DFT results

r2SCAN+rVV10 gives the gold tin telluride AuSnTe3 (P-1, #2) an electric field gradient Vzz at Sn of -11.0 ×10²¹ V/m² and an asymmetry parameter of the electric field gradient at Sn of 0.40. r²SCAN gives Y3Fe6Co2Ni (R-3m) an electric field gradient Vzz at Fe of -5.17 ×10²¹ V/m², an asymmetry parameter of the electric field gradient at Fe of 0.27, an electric field gradient Vzz at Co of -8.37 ×10²¹ V/m², an asymmetry parameter of the electric field gradient at Co of 0.00, a magnitude of the Co quadrupole coupling constant of 85.1 MHz and a highest nuclear quadrupole resonance frequency of cobalt of 18.2 MHz. r²SCAN gives the strontium silver gallium germanide SrAgGaGe2 (I-4m2, #119) an electric field gradient Vzz at Sr of 1.50 ×10²¹ V/m², an asymmetry parameter of the electric field gradient at Sr of 0.00, a magnitude of the Sr quadrupole coupling constant of 11.1 MHz, a highest nuclear quadrupole resonance frequency of strontium of 1.85 MHz, an electric field gradient Vzz at Ag of -3.92 ×10²¹ V/m² and an asymmetry parameter of the electric field gradient at Ag of 0.00. r2SCAN+U predicts that Co3TeO8 (P63mc, #186) has an electric field gradient Vzz at Co of 3.86 ×10²¹ V/m², an asymmetry parameter of the electric field gradient at Co of 0.91, a magnitude of the Co quadrupole coupling constant of 39.2 MHz, a highest nuclear quadrupole resonance frequency of cobalt of 7.65 MHz, an electric field gradient Vzz at Te of -7.16 ×10²¹ V/m² and an asymmetry parameter of the electric field gradient at Te of 0.00. r²SCAN gives Zr2CuGeSi3 (Cmcm, #63) an electric field gradient Vzz at Cu of 0.95 ×10²¹ V/m², an asymmetry parameter of the electric field gradient at Cu of 0.11, a magnitude of the Cu quadrupole coupling constant of 5.07 MHz, a highest nuclear quadrupole resonance frequency of copper of 2.54 MHz, an electric field gradient Vzz at Ge of -11.5 ×10²¹ V/m² and an asymmetry parameter of the electric field gradient at Ge of 0.15. r²SCAN gives the cerium cobalt germanide CeCo9Ge4 (I4/mcm, #140) an electric field gradient Vzz at Ge of -5.80 ×10²¹ V/m², an asymmetry parameter of the electric field gradient at Ge of 0.46, a magnitude of the Ge quadrupole coupling constant of 27.5 MHz and a highest nuclear quadrupole resonance frequency of germanium of 4.50 MHz. r²SCAN predicts that the Ca-Mg-Ni compound CaMg8Ni4 (I4/mmm, #139) has an electric field gradient Vzz at Ca of 0.99 ×10²¹ V/m², an asymmetry parameter of the electric field gradient at Ca of 0.00, a magnitude of the Ca quadrupole coupling constant of 0.973 MHz, a highest nuclear quadrupole resonance frequency of calcium of 0.208 MHz, an electric field gradient Vzz at Ni of -3.69 ×10²¹ V/m² and an asymmetry parameter of the electric field gradient at Ni of 0.08. r2SCAN+rVV10 gives the potassium thallium cadmium chloride K2Tl2CdCl6 (C2/m, #12) an electric field gradient Vzz at Cd of 1.48 ×10²¹ V/m² and an asymmetry parameter of the electric field gradient at Cd of 0.36. r2SCAN+rVV10 gives CeTe2Br2 (C2/m) an electric field gradient Vzz at Br of 7.56 ×10²¹ V/m², an asymmetry parameter of the electric field gradient at Br of 0.93, a magnitude of the Br quadrupole coupling constant of 56.5 MHz and a highest nuclear quadrupole resonance frequency of bromine of 32.0 MHz. r²SCAN predicts that the Y-Pt-Sn compound YPtSn (P-62m, #189) has an electric field gradient Vzz at Y of 3.36 ×10²¹ V/m², an asymmetry parameter of the electric field gradient at Y of 0.84, an electric field gradient Vzz at Sn of 7.54 ×10²¹ V/m² and an asymmetry parameter of the electric field gradient at Sn of 0.57. r²SCAN gives the Sc-Rh-Cu compound Sc5Rh4Cu (P4/mmm, #123) an electric field gradient Vzz at Cu of 0.66 ×10²¹ V/m², an asymmetry parameter of the electric field gradient at Cu of 0.00, a magnitude of the Cu quadrupole coupling constant of 3.50 MHz and a highest nuclear quadrupole resonance frequency of copper of 1.75 MHz. r²SCAN gives the Y-Mg-Rh compound YMgRh2 (P4/mmm, #123) an electric field gradient Vzz at Y of -2.37 ×10²¹ V/m², an asymmetry parameter of the electric field gradient at Y of 0.00, an electric field gradient Vzz at Mg of 0.12 ×10²¹ V/m², an asymmetry parameter of the electric field gradient at Mg of 0.00, a magnitude of the Mg quadrupole coupling constant of 0.559 MHz and a highest nuclear quadrupole resonance frequency of magnesium of 0.168 MHz. r²SCAN predicts that the Y-Mg-Pd-Au compound Y3Mg3PdAu2 (P-62m, #189) has an electric field gradient Vzz at Pd of 1.21 ×10²¹ V/m², an asymmetry parameter of the electric field gradient at Pd of 0.00, a magnitude of the Pd quadrupole coupling constant of 19.3 MHz and a highest nuclear quadrupole resonance frequency of palladium of 5.80 MHz. r²SCAN gives TaV4Mn5 (P4/mmm) an electric field gradient Vzz at Ta of -3.19 ×10²¹ V/m², an asymmetry parameter of the electric field gradient at Ta of 0.00, a magnitude of the Ta quadrupole coupling constant of 244 MHz and a highest nuclear quadrupole resonance frequency of tantalum of 52.3 MHz. r2SCAN+rVV10 gives C32H16GeI2N8 (P-1, #2) an electric field gradient Vzz at Ge of 4.05 ×10²¹ V/m², an asymmetry parameter of the electric field gradient at Ge of 0.33, a magnitude of the Ge quadrupole coupling constant of 19.2 MHz, a highest nuclear quadrupole resonance frequency of germanium of 3.17 MHz, an electric field gradient Vzz at I of 49.1 ×10²¹ V/m² and an asymmetry parameter of the electric field gradient at I of 0.03. r2SCAN+U predicts that EuMo(PO4)2 (P-1, #2) has an electric field gradient Vzz at Mo of 9.36 ×10²¹ V/m², an asymmetry parameter of the electric field gradient at Mo of 0.44, a magnitude of the Mo quadrupole coupling constant of 4.98 MHz and a highest nuclear quadrupole resonance frequency of molybdenum of 1.44 MHz. r²SCAN predicts that the Sr-Pd-Sn compound Sr2PdSn6 (P-3m1, #164) has an electric field gradient Vzz at Sr of 0.70 ×10²¹ V/m², an asymmetry parameter of the electric field gradient at Sr of 0.00, a magnitude of the Sr quadrupole coupling constant of 5.20 MHz, a highest nuclear quadrupole resonance frequency of strontium of 0.866 MHz, an electric field gradient Vzz at Pd of -2.62 ×10²¹ V/m² and an asymmetry parameter of the electric field gradient at Pd of 0.00. r²SCAN gives the lanthanum platinum copper germanide La2PtCu4Ge3 (P-4m2, #115) an electric field gradient Vzz at La of -1.81 ×10²¹ V/m², an asymmetry parameter of the electric field gradient at La of 0.95, a magnitude of the La quadrupole coupling constant of 9.01 MHz and a highest nuclear quadrupole resonance frequency of lanthanum of 1.74 MHz. r2SCAN+rVV10 predicts that the Ba-Sr-Pd-In compound BaSrPdIn (R3m, #160) has an electric field gradient Vzz at Ba of -1.00 ×10²¹ V/m², an asymmetry parameter of the electric field gradient at Ba of 0.00, a magnitude of the Ba quadrupole coupling constant of 5.72 MHz, a highest nuclear quadrupole resonance frequency of barium of 2.86 MHz, an electric field gradient Vzz at Sr of 2.03 ×10²¹ V/m² and an asymmetry parameter of the electric field gradient at Sr of 0.00. r²SCAN gives the Y-Au-Al compound Y2AuAl8 (P4/mmm, #123) an electric field gradient Vzz at Y of 0.66 ×10²¹ V/m² and an asymmetry parameter of the electric field gradient at Y of 0.00. r²SCAN predicts that Au4SnP10 (R3m) has an electric field gradient Vzz at Sn of -9.33 ×10²¹ V/m² and an asymmetry parameter of the electric field gradient at Sn of 0.00. r²SCAN gives the gadolinium nickel germanide GdNiGe3 (Cmmm, #65) an electric field gradient Vzz at Gd of -2.71 ×10²¹ V/m², an asymmetry parameter of the electric field gradient at Gd of 0.65, a magnitude of the Gd quadrupole coupling constant of 83.3 MHz, a highest nuclear quadrupole resonance frequency of gadolinium of 44.5 MHz, an electric field gradient Vzz at Ni of -3.69 ×10²¹ V/m² and an asymmetry parameter of the electric field gradient at Ni of 0.03. r²SCAN gives the calcium cobalt gallium carbide Ca2Co2GaC (Immm, #71) an electric field gradient Vzz at C of -3.77 ×10²¹ V/m² and an asymmetry parameter of the electric field gradient at C of 0.05. r²SCAN predicts that Ti3IrCu2 (Cmmm) has an electric field gradient Vzz at Cu of -0.98 ×10²¹ V/m², an asymmetry parameter of the electric field gradient at Cu of 0.66, a magnitude of the Cu quadrupole coupling constant of 5.23 MHz and a highest nuclear quadrupole resonance frequency of copper of 2.80 MHz. r²SCAN predicts that Zr4Co3Al16 (P4/mmm) has an electric field gradient Vzz at Zr of 3.34 ×10²¹ V/m², an asymmetry parameter of the electric field gradient at Zr of 0.08, a magnitude of the Zr quadrupole coupling constant of 14.2 MHz and a highest nuclear quadrupole resonance frequency of zirconium of 4.26 MHz. r2SCAN+rVV10 predicts that Ca4GeBr4 (C2/m, #12) has an electric field gradient Vzz at Ge of 2.04 ×10²¹ V/m², an asymmetry parameter of the electric field gradient at Ge of 0.71, a magnitude of the Ge quadrupole coupling constant of 9.66 MHz and a highest nuclear quadrupole resonance frequency of germanium of 1.54 MHz. r²SCAN predicts that V4CrSi3 (I4/mcm) has an electric field gradient Vzz at V of -1.96 ×10²¹ V/m², an asymmetry parameter of the electric field gradient at V of 0.27, a magnitude of the V quadrupole coupling constant of 2.46 MHz, a highest nuclear quadrupole resonance frequency of vanadium of 0.523 MHz, an electric field gradient Vzz at Cr of -2.60 ×10²¹ V/m² and an asymmetry parameter of the electric field gradient at Cr of 0.00. r²SCAN gives LaRuGe (I4/mmm) an electric field gradient Vzz at La of -1.09 ×10²¹ V/m², an asymmetry parameter of the electric field gradient at La of 0.00, a magnitude of the La quadrupole coupling constant of 5.44 MHz, a highest nuclear quadrupole resonance frequency of lanthanum of 1.17 MHz, an electric field gradient Vzz at Ru of -2.91 ×10²¹ V/m² and an asymmetry parameter of the electric field gradient at Ru of 0.02. r²SCAN predicts that copper thiochromite (CuCr2S4) (Fd-3m, #227) has an electric field gradient Vzz at Cu of 0.00 ×10²¹ V/m², an electric field gradient Vzz at Cr of -0.52 ×10²¹ V/m², an asymmetry parameter of the electric field gradient at Cr of 0.00, a magnitude of the Cr quadrupole coupling constant of 1.89 MHz, a highest nuclear quadrupole resonance frequency of chromium of 0.946 MHz and an electric field gradient Vzz at S of 1.03 ×10²¹ V/m². r²SCAN predicts that the La-Ir-In compound LaIrIn (P-62m, #189) has an electric field gradient Vzz at La of 5.84 ×10²¹ V/m², an asymmetry parameter of the electric field gradient at La of 0.83, a magnitude of the La quadrupole coupling constant of 29.1 MHz, a highest nuclear quadrupole resonance frequency of lanthanum of 5.77 MHz, an electric field gradient Vzz at In of 5.41 ×10²¹ V/m² and an asymmetry parameter of the electric field gradient at In of 0.13. r²SCAN gives CaZrSiO5 (C2/c) an electric field gradient Vzz at Ca of 6.36 ×10²¹ V/m², an asymmetry parameter of the electric field gradient at Ca of 0.86, a magnitude of the Ca quadrupole coupling constant of 6.27 MHz, a highest nuclear quadrupole resonance frequency of calcium of 1.24 MHz, an electric field gradient Vzz at Zr of -15.0 ×10²¹ V/m² and an asymmetry parameter of the electric field gradient at Zr of 0.25. r²SCAN predicts that Y2CoCdC (P4/mmm) has an electric field gradient Vzz at Y of -12.8 ×10²¹ V/m², an asymmetry parameter of the electric field gradient at Y of 0.33, an electric field gradient Vzz at Co of -8.78 ×10²¹ V/m², an asymmetry parameter of the electric field gradient at Co of 0.00, a magnitude of the Co quadrupole coupling constant of 89.2 MHz and a highest nuclear quadrupole resonance frequency of cobalt of 19.1 MHz.